Calculated properties

the gas-phase dissociation Ru(C4H6)(CO)2 → Ru(C4H6)(CO) + CO, ligand: butadiene; B2GP-PLYP-D3(BJ)//ωB97X-D3(BJ) (remark: not checked against measurements); bond dissociation energy at 0 K 2.05 eV
amorphous SiO2 with one OH group to six Si (modelled as Si36O75H6), one HCl molecule, at one cell's bottleneck, in a ring of 10 Si and 10 O atoms, centred 2.24 Å from the nearest atom of the undisturbed glass, closest contact H to O 2.12 Å, at the transition state; r2SCAN+rVV10 (remark: the glass is a bond-switching model); Bader charge of the molecule 0.01 e; bond length in the molecule 1.292 Å; largest displacement of an atom of the glass 0.74 Å; strain energy of the glass 0.44 eV
bare Mo(110) surface, MoO2Cl2 adsorbed on a full inhibitor layer of trimethylamine (bound by NMe3 → C3H8N* + ½ H2; 3.3 per nm²), less one molecule per cell,, 1.54 nm² periodic slab model; transition-state theory on optB88-vdW//r2SCAN+rVV10 (remark: not checked against measurements; a better pose may have been missed; its electronic state is in doubt; with estimated vibrations); Arrhenius activation energy of molecular desorption (400 °C) 4.05 eV; log10 of the rate constant of molecular desorption in s⁻¹ (250 °C) -20.9; log10 of the rate constant of molecular desorption in s⁻¹ (400 °C) -12.2; log10 of the rate constant of molecular desorption in s⁻¹ (550 °C) -6.7
a free-standing (100) film of 6 cation layers cut from antipolar orthorhombic (Pbca) ZrO2, indexed on a 10.1 × 5.3 × 5.1 Å cell, with 2 × (O added as a peroxide) on each face per 27 Å² cell; r2SCAN+rVV10 (remark: not checked against measurements); surface stress along the cell's 5.08 Å edge (positive if tensile) -1.82 N/m; surface stress perpendicular to the cell's 5.08 Å edge (positive if tensile) -0.26 N/m; magnitude of the shear surface stress along the cell's 5.08 Å edge 0.00 N/m
the reaction 4/3 AlH3(N(CH3)3)(g) + 1/2 [RuCl4]2(g) → Ru(s) + 4/3 AlCl3(g) + 4/3 N(CH3)3(g) + 2 H2(g); rev-vdW-DF2 (remark: this method missed its lab check, putting depositions too far uphill); electronic reaction energy -5.36 eV; reaction free energy with each gas at 1 bar (200 °C) -7.17 eV; reaction free energy with each gas at 1 bar (300 °C) -7.52 eV; reaction free energy with each gas at 1 bar (400 °C) -7.86 eV
amorphous SiO2 with 4.1 OH per nm², N atom (in C2H7NSi; bonded to 2 C and Si) of the adsorbed product of the step O-H* + O-SiH(NMe2)2* → (O)2SiH(NMe2)* + HNMe2 (earlier: SiH(NMe2)3 binds at O-H and loses NMe2 as HNMe2), coverage 0.69 per nm²; HSE06 ΔSCF on r2SCAN+rVV10 geometries (remark: its lab check passed, but had no case like this; one small patch, and a learned potential made the glass; the surface is metastable, as it has a lower form; the product may have lower forms); core-level N 1s binding energy (from the vacuum level of the adsorbate-free surface, calibrated to one measured line) 404.40 eV
ion-pair production in the gas phase (e + PtS2 → PtS⁺ + S⁻ + e); r2SCAN-D4//ωB97X-D3(BJ) (remark: not checked against measurements); thermochemical threshold energy at 0 K 11.14 eV
Ga in place of one Si atom 4.2 Å below the Si-terminated MnP-type RhSi(011) surface, axes b < a < c; rev-vdW-DF2; height of Ga above the clean surface's top atoms -4.23 Å; displacement of Ga from the lattice site 0.05 Å; distance from Ga to the nearest Rh 2.46 Å; distance from Ga to the nearest Si 2.68 Å; Bader charge of Ga 0.52 e; largest displacement of a host atom 0.09 Å
regular network Hf-O bond near the interface of a-InGa3Zn2O8 with an a-HfO2 overlayer, 3.0 Å into the amorphous HfO2 from interface 1, total charge 0, reaction: among the atoms of Hf-O + HF, a step that breaks O-Hf, O-H, O-Hf, O-Hf, Hf-O, Hf-O and Hf-F and forms Zn-O, O-Hf, O-Hf, O-Hf, O-Hf, O-Hf, O-H, Hf-F, Hf-O, Hf-F and Hf-O; r2SCAN+rVV10 (remark: one path at one site in one model; may include a change elsewhere in the stack; not checked against measurements); energy of the initial state relative to the neutral site alone and HF in the gas -1.05 eV; energy of the final state relative to the neutral site alone and HF in the gas -1.01 eV
O_i defect in amorphous In-Ga oxide, cation ratio In:Ga = 1:2, peroxo species when q = 0, r(O–Ga) = 1.91, 1.94 Å and, for the partner atom, r(O′–Ga) = 1.99, 2.03 Å; HSE (remark: a learned potential made the glass; not checked against measurements, and a related check on crystals missed; the RPA puts such levels lower in energy; one site in one model); transition level below conduction band (0/-2) 1.00 eV
hydrogenated amorphous silicon carbide (SiC:H) with 42% H (modelled as Si40C44H60), one HF molecule, at one cell's lowest site, centred 2.38 Å from the nearest atom of the undisturbed glass, closest contact H to C 1.79 Å; rev-vdW-DF2 on r2SCAN+rVV10 geometries (remark: not checked against measurements; the glass is a bond-switching model); solution energy (from the free gas, negative if bound) -0.46 eV
extra Cu atom in ordinary-density amorphous SiO2 built by bond switching, total charge 0, sample mean over the set of cells; DD-PBE0 on r2SCAN geometries (remark: not checked against measurements; the glass is a bond-switching model); barrier to migrate 10 Å from its lowest site 0.52 eV